Q: What does LDA+U, by the generalised Bloch theorem give for NiVF4 [Cmmm]?
A: The energy lowering from the most stable collinear to a spiral spin structure, calculated with generalised Bloch boundary conditions is 0.0 meV per magnetic atom.